Computed values

At the HSE06 level, Nb₃Se₂Te₄ [#156] (at p = 2 GPa) shows a calculated E_gap of 0.00 eV. According to r2SCAN, MnCo₃Se₄ [#215] (remark: doubtful) has a calculated E_gap of 0.49 eV.